First-principles data

amorphous In-Zn oxide (In:Zn = 5:1), H atom (neighbours In at 1.82 Å (which has 5 O); nearest O at 2.59 and 2.65 Å) at interstitial H (charge -1; as H on metal; nearest metals In at 1.8 Å, In at 2.6 Å, In at 2.7 Å, In at 3.0 Å and In at 3.1 Å); LAK on r2SCAN geometries (remark: such values missed their lab check, which had only other elements; a learned potential made the glass; usually not the lowest form at this charge); ²H C_Q 0.046 MHz; quadrupolar asymmetry parameter ηQ 0.11
a-InGaZnO4 at a low density of 4.75 g/cm³, H atom (of a hydroxyl; nearest O at 0.966 and 2.61 Å; its O has Ga at 1.97 Å (which has 4 O), In at 2.24 Å (5 O), Zn at 2.31 Å (5 O)) at interstitial H (charge +1; as a hydroxyl; nearest metals Ga at 2.4 Å, In at 2.6 Å, Zn at 2.8 Å, Ga at 3.2 Å and Zn at 3.3 Å); HSE06 on r2SCAN geometries (remark: such values missed their lab check, which had only other elements; a learned potential made the glass); ²H C_Q 0.308 MHz; quadrupolar asymmetry parameter ηQ 0.06
a-In–Ga–Zn–O with cation ratio In:Ga:Zn = 1:1:2, H atom (of a hydroxyl; nearest O at 0.983 and 1.86 Å; its O has Ga at 1.88 Å (which has 4 O), Zn at 1.99 Å (3 O)) at an O vacancy holding two H (charge +2; as one H on metal and a hydroxyl; the missing O was bonded to 2 In and 2 Zn; nearest metals Zn at 1.8 Å, In at 2.1 Å, In at 2.4 Å, Zn at 3.0 Å and Ga at 3.4 Å); r2SCAN (remark: such values missed their lab check, which had only other elements; a learned potential made the glass); ²H C_Q 0.242 MHz; quadrupolar asymmetry parameter ηQ 0.07
amorphous In-Ga-Zn oxide (In:Ga:Zn = 3:2:1), H atom (neighbours In at 1.93 Å (which has 5 O), In at 1.97 Å (5 O); nearest O at 2.66 and 2.67 Å) at an O vacancy holding one H (charge +1; as H on metal; the missing O was bonded to 2 In and 2 Ga; nearest metals Ga at 2.1 Å, In at 2.2 Å, In at 2.2 Å, Ga at 2.4 Å and In at 3.5 Å); r2SCAN (remark: such values missed their lab check, which had only other elements; a learned potential made the glass; the sign means little, as η is near 1); ²H C_Q 0.031 MHz; quadrupolar asymmetry parameter ηQ 0.89
amorphous In-Zn-O with In:Zn = 1:3, H atom (neighbours Zn at 1.66 Å (which has 3 O), In at 1.94 Å (4 O); nearest O at 2.48 and 2.60 Å) at an O vacancy holding one H (charge -1; as H on metal; the missing O was bonded to 1 In and 3 Zn; nearest metals Zn at 1.9 Å, Zn at 2.0 Å, Zn at 2.1 Å, In at 2.1 Å and Zn at 3.0 Å); HSE06 on r2SCAN geometries (remark: such values missed their lab check, which had only other elements; a learned potential made the glass; it may ionize in a larger cell; metals trap two of the electrons, and in HSE06 such forms are almost never as stable as charge +1); ²H C_Q 0.061 MHz; quadrupolar asymmetry parameter ηQ 0.29
amorphous In-Ga oxide (In:Ga = 3:1), H atom (of a hydroxyl; nearest O at 0.982 and 1.81 Å; its O has In at 2.10 Å (which has 5 O), In at 2.24 Å (6 O)) at interstitial H (charge -1; as a hydroxyl; nearest metals In at 2.5 Å, In at 2.5 Å, In at 2.8 Å, In at 3.0 Å and In at 3.1 Å); r2SCAN (remark: such values missed their lab check, which had only other elements; a learned potential made the glass; it may ionize in a larger cell; metals trap two of the electrons, and in HSE06 such forms are almost never as stable as charge +1; includes a lasting rearrangement of the glass); ²H C_Q 0.238 MHz; quadrupolar asymmetry parameter ηQ 0.11
a-In–Ga–Zn–O with cation ratio In:Ga:Zn = 5:1:6, H atom (neighbours Zn at 1.60 Å (which has 3 O), Zn at 1.71 Å (4 O); nearest O at 2.40 and 2.81 Å) at interstitial H (charge -1; as H on metal; nearest metals Zn at 1.6 Å, Zn at 1.7 Å, In at 2.7 Å, In at 3.4 Å and Ga at 3.6 Å); r2SCAN (remark: such values missed their lab check, which had only other elements; a learned potential made the glass; usually not the lowest form at this charge; includes a lasting rearrangement of the glass); ²H C_Q 0.050 MHz; quadrupolar asymmetry parameter ηQ 0.86
a-In–Ga–Zn–O with cation ratio In:Ga:Zn = 1:3:6, H atom (neighbours Ga at 1.78 Å (which has 3 O), Zn at 1.88 Å (3 O), Zn at 1.95 Å (3 O); nearest O at 2.68 and 2.73 Å) at an O vacancy holding one H (charge -1; as H on metal; the missing O was bonded to 1 Ga and 3 Zn; nearest metals Ga at 1.8 Å, Zn at 1.9 Å, Zn at 2.2 Å, Zn at 2.6 Å and Zn at 3.3 Å); LAK on r2SCAN geometries (remark: such values missed their lab check, which had only other elements; a learned potential made the glass; metals trap two of the electrons, and in HSE06 such forms are almost never as stable as charge +1; the sign means little, as η is near 1); ²H C_Q -0.029 MHz; quadrupolar asymmetry parameter ηQ 0.92
amorphous In2O3, H atom (of a hydroxyl; nearest O at 0.989 and 1.69 Å; its O has In at 2.20 Å (which has 6 O), In at 2.21 Å (5 O), In at 2.36 Å (5 O)) at interstitial H (charge -1; as a hydroxyl; nearest metals In at 2.2 Å, In at 2.4 Å, In at 2.5 Å, In at 3.0 Å and In at 3.4 Å); LAK on r2SCAN geometries (remark: such values missed their lab check, which had only other elements; a learned potential made the glass; it may ionize in a larger cell; metals trap two of the electrons, and in HSE06 such forms are almost never as stable as charge +1); ²H C_Q 0.221 MHz; quadrupolar asymmetry parameter ηQ 0.06
amorphous Ga2O3, H atom (of a hydroxyl; nearest O at 0.974 and 2.20 Å; its O has Ga at 2.01 Å (which has 5 O), Ga at 2.07 Å (5 O)) at interstitial H (charge +1; as a hydroxyl; nearest metals Ga at 2.5 Å, Ga at 2.6 Å, Ga at 2.6 Å, Ga at 3.2 Å and Ga at 3.3 Å); r2SCAN (remark: such values missed their lab check, which had only other elements; a learned potential made the glass); ²H C_Q 0.274 MHz; quadrupolar asymmetry parameter ηQ 0.02
amorphous In-Ga-Zn oxide (In:Ga:Zn = 5:1:3), H atom (neighbours In at 1.86 Å (which has 4 O), In at 2.08 Å (5 O); nearest O at 2.81 and 2.92 Å) at an O vacancy holding two H (charge 0; as two H on metals; the missing O was bonded to 3 In and 1 Zn; nearest metals In at 1.9 Å, In at 2.5 Å, In at 2.5 Å, Zn at 2.6 Å and In at 3.6 Å); HSE06 on r2SCAN geometries (remark: such values missed their lab check, which had only other elements; a learned potential made the glass); ²H C_Q 0.059 MHz; quadrupolar asymmetry parameter ηQ 0.10
amorphous Ga-Zn-O with Ga:Zn = 5:1, H atom (of a hydroxyl; nearest O at 0.972 and 2.19 Å; its O has Ga at 1.86 Å (which has 4 O), Zn at 2.15 Å (4 O)) at interstitial H (charge -1; as a hydroxyl; nearest metals Ga at 2.3 Å, Zn at 2.8 Å, Ga at 3.0 Å, Ga at 3.1 Å and Ga at 3.1 Å); r2SCAN (remark: such values missed their lab check, which had only other elements; a learned potential made the glass; metals trap two of the electrons, and in HSE06 such forms are almost never as stable as charge +1); ²H C_Q 0.279 MHz; quadrupolar asymmetry parameter ηQ 0.06
a-In–Ga–Zn–O with cation ratio In:Ga:Zn = 4:1:1, H atom (neighbours In at 1.85 Å (which has 4 O), In at 2.09 Å (5 O); nearest O at 2.79 and 2.82 Å) at interstitial H (charge -1; as H on metal; nearest metals In at 1.9 Å, In at 2.1 Å, In at 2.9 Å, In at 3.0 Å and Zn at 3.4 Å); LAK on r2SCAN geometries (remark: such values missed their lab check, which had only other elements; a learned potential made the glass; usually not the lowest form at this charge); ²H C_Q 0.061 MHz; quadrupolar asymmetry parameter ηQ 0.12
amorphous In-Ga-Zn oxide (In:Ga:Zn = 1:2:1), H atom (neighbours Zn at 1.61 Å (which has 3 O), In at 2.17 Å (5 O); nearest O at 2.42 and 2.53 Å) at interstitial H (charge -1; as H on metal; nearest metals Zn at 1.6 Å, In at 2.2 Å, Ga at 2.2 Å, Ga at 3.3 Å and Zn at 3.6 Å); LAK on r2SCAN geometries (remark: such values missed their lab check, which had only other elements; a learned potential made the glass; usually not the lowest form at this charge; includes a lasting rearrangement of the glass); ²H C_Q 0.065 MHz; quadrupolar asymmetry parameter ηQ 0.33
a-In–Ga–Zn–O with cation ratio In:Ga:Zn = 3:1:2, H atom (of a hydroxyl; nearest O at 0.966 and 2.64 Å; its O has In at 2.17 Å (which has 6 O), In at 2.27 Å (5 O); H at 1.98 Å) at an O vacancy holding two H (charge +2; as one H on metal and a hydroxyl; the missing O was bonded to 2 In and 1 Ga; nearest metals Ga at 1.8 Å, In at 2.2 Å, In at 2.4 Å, Ga at 3.4 Å and Zn at 3.5 Å); r2SCAN (remark: such values missed their lab check, which had only other elements; a learned potential made the glass); ²H C_Q 0.303 MHz; quadrupolar asymmetry parameter ηQ 0.03
amorphous In-Ga-Zn oxide (In:Ga:Zn = 2:1:1), H atom (neighbours In at 1.84 Å (which has 5 O), Zn at 1.86 Å (4 O), Zn at 1.87 Å (4 O); nearest O at 2.33 and 2.37 Å) at interstitial H (charge -1; as H on metal; nearest metals In at 1.8 Å, Zn at 1.9 Å, Zn at 1.9 Å, Zn at 2.3 Å and Ga at 3.2 Å); r2SCAN (remark: such values missed their lab check, which had only other elements; a learned potential made the glass; usually not the lowest form at this charge); ²H C_Q 0.045 MHz; quadrupolar asymmetry parameter ηQ 0.66